First-principles data

crystal, space group, functional, remark, result
LaWBO6, "P2_1, No. 4", r2SCAN meta-GGA, signs depend on the cell's orientation, ions' part of the Pockels coefficient (r61) -2.95 pm/V; ions' part of the Pockels coefficient (r22) -2.43 pm/V; ions' part of the Pockels coefficient (r12) -0.63 pm/V; ions' part of the Pockels coefficient (r43) -0.38 pm/V; ions' part of the Pockels coefficient (r41) 0.36 pm/V; ions' part of the Pockels coefficient (r63) 0.35 pm/V
half-Heusler FeZrTe, -, r2SCAN meta-GGA, signs depend on the cell's orientation, ions' part of the Pockels coefficient (r41) 1.25 pm/V
Ba4SnTe5, "I4, No. 79", r2SCAN and r2SCAN+rVV10, signs depend on the cell's orientation, ions' part of the Pockels coefficient (r33) -4.41 pm/V; ions' part of the Pockels coefficient (r51) -4.43 pm/V; ions' part of the Pockels coefficient (r13) -0.53 pm/V; ions' part of the Pockels coefficient (r41) 0.55 pm/V
HfNiGe, "F-43m, No. 216", r2SCAN meta-GGA, signs depend on the cell's orientation, ions' part of the Pockels coefficient (r41) -0.53 pm/V
Sr5(BO3)3Cl, "C222_1, No. 20", r2SCAN meta-GGA, signs depend on the cell's orientation, ions' part of the Pockels coefficient (r41) 0.01 pm/V; ions' part of the Pockels coefficient (r52) -0.10 pm/V; ions' part of the Pockels coefficient (r63) -0.17 pm/V
Sr2ZnAs2, "Cmc2_1, No. 36", r2SCAN and r2SCAN+rVV10, signs depend on the cell's orientation, ions' part of the Pockels coefficient (r42) -0.38 pm/V; ions' part of the Pockels coefficient (r13) 0.44 pm/V; ions' part of the Pockels coefficient (r51) 0.18 pm/V; ions' part of the Pockels coefficient (r33) -1.33 pm/V; ions' part of the Pockels coefficient (r23) 0.87 pm/V
MgTiRhAl, "F-43m, No. 216", r2SCAN meta-GGA, signs depend on the cell's orientation, ions' part of the Pockels coefficient (r41) -0.22 pm/V
Ba4Ti11O26, "P1, No. 1", r2SCAN meta-GGA, signs depend on the cell's orientation, ions' part of the Pockels coefficient (r61) -6.45 pm/V; ions' part of the Pockels coefficient (r23) -5.52 pm/V; ions' part of the Pockels coefficient (r33) -4.19 pm/V; ions' part of the Pockels coefficient (r13) -3.73 pm/V; ions' part of the Pockels coefficient (r11) 3.69 pm/V; ions' part of the Pockels coefficient (r21) 3.60 pm/V
Ba5OS4, "I4, No. 79", r2SCAN and r2SCAN+rVV10, signs depend on the cell's orientation, ions' part of the Pockels coefficient (r51) 3.62 pm/V; ions' part of the Pockels coefficient (r33) -0.72 pm/V; ions' part of the Pockels coefficient (r13) 0.73 pm/V; ions' part of the Pockels coefficient (r41) -0.11 pm/V
ordered Mg0.25Cd0.75Te, "I-42m, No. 121", r2SCAN and r2SCAN+rVV10, signs depend on the cell's orientation, ions' part of the Pockels coefficient (r63) -0.76 pm/V; ions' part of the Pockels coefficient (r41) -0.71 pm/V
Ba2S3, "I4_1md, No. 109", r2SCAN and r2SCAN+rVV10, signs depend on the cell's orientation, ions' part of the Pockels coefficient (r33) -0.86 pm/V; ions' part of the Pockels coefficient (r51) 1.61 pm/V; ions' part of the Pockels coefficient (r13) 0.61 pm/V
La2Cu2O2TeS, "P4mm, No. 99", r2SCAN meta-GGA, signs depend on the cell's orientation, ions' part of the Pockels coefficient (r51) 3.08 pm/V; ions' part of the Pockels coefficient (r33) 1.21 pm/V; ions' part of the Pockels coefficient (r13) -0.50 pm/V
Li4Zn(NH2)6, C2221, r2SCAN meta-GGA, signs depend on the cell's orientation, ions' part of the Pockels coefficient (r63) -1.12 pm/V; ions' part of the Pockels coefficient (r52) -0.79 pm/V; ions' part of the Pockels coefficient (r41) -0.48 pm/V
AgHgPS4, Pc, r2SCAN meta-GGA, signs depend on the cell's orientation, ions' part of the Pockels coefficient (r11) -3.28 pm/V; ions' part of the Pockels coefficient (r23) -1.55 pm/V; ions' part of the Pockels coefficient (r31) 2.95 pm/V; ions' part of the Pockels coefficient (r42) -1.45 pm/V; ions' part of the Pockels coefficient (r13) 0.96 pm/V; ions' part of the Pockels coefficient (r53) 1.61 pm/V
La3Bi5O12, "I-43m, No. 217", r2SCAN meta-GGA, signs depend on the cell's orientation, ions' part of the Pockels coefficient (r41) -2.11 pm/V
Na3SbS4, I-43m, r2SCAN meta-GGA, signs depend on the cell's orientation, ions' part of the Pockels coefficient (r41) -0.39 pm/V
NSe2, "P1, No. 1", r2SCAN and r2SCAN+rVV10, signs depend on the cell's orientation, ions' part of the Pockels coefficient (r12) -0.64 pm/V; ions' part of the Pockels coefficient (r22) 2.34 pm/V; ions' part of the Pockels coefficient (r61) 0.48 pm/V; ions' part of the Pockels coefficient (r32) 1.23 pm/V; ions' part of the Pockels coefficient (r52) -0.16 pm/V; ions' part of the Pockels coefficient (r63) -1.32 pm/V
SrMgH4, "Cmc2_1, No. 36", r2SCAN meta-GGA, signs depend on the cell's orientation, ions' part of the Pockels coefficient (r33) -1.45 pm/V; ions' part of the Pockels coefficient (r42) -1.36 pm/V; ions' part of the Pockels coefficient (r13) -0.26 pm/V; ions' part of the Pockels coefficient (r23) 0.20 pm/V; ions' part of the Pockels coefficient (r51) 0.06 pm/V
BaAlSiH, "P3m1, No. 156", r2SCAN meta-GGA, signs depend on the cell's orientation, ions' part of the Pockels coefficient (r33) 3.66 pm/V; ions' part of the Pockels coefficient (r51) 1.19 pm/V; ions' part of the Pockels coefficient (r22) 0.75 pm/V; ions' part of the Pockels coefficient (r13) 1.55 pm/V
BaGeSe2, "Pmc2_1, No. 26", r2SCAN and r2SCAN+rVV10, signs depend on the cell's orientation, ions' part of the Pockels coefficient (r51) 2.83 pm/V; ions' part of the Pockels coefficient (r13) 1.07 pm/V; ions' part of the Pockels coefficient (r33) 1.24 pm/V; ions' part of the Pockels coefficient (r42) 0.51 pm/V; ions' part of the Pockels coefficient (r23) -0.06 pm/V
ordered MgTe0.75Se0.25, "P-4m2, No. 115", r2SCAN and r2SCAN+rVV10, signs depend on the cell's orientation, ions' part of the Pockels coefficient (r13) 0.46 pm/V; ions' part of the Pockels coefficient (r51) 0.50 pm/V
ZnO (zinc(II) oxide), "P6_3mc, No. 186", r2SCAN meta-GGA, signs depend on the cell's orientation, ions' part of the Pockels coefficient (r33) -0.59 pm/V; ions' part of the Pockels coefficient (r13) 0.00 pm/V; ions' part of the Pockels coefficient (r51) 0.18 pm/V
Ag3SnF7, Cm, r2SCAN meta-GGA, signs depend on the cell's orientation, ions' part of the Pockels coefficient (r11) 0.41 pm/V; ions' part of the Pockels coefficient (r51) -0.34 pm/V; ions' part of the Pockels coefficient (r23) 2.02 pm/V; ions' part of the Pockels coefficient (r42) -0.78 pm/V; ions' part of the Pockels coefficient (r21) 0.40 pm/V; ions' part of the Pockels coefficient (r62) -1.50 pm/V
BaS3 (barium trisulfide), "P-42_1m, No. 113", r2SCAN and r2SCAN+rVV10, signs depend on the cell's orientation, ions' part of the Pockels coefficient (r41) 0.48 pm/V; ions' part of the Pockels coefficient (r63) 0.40 pm/V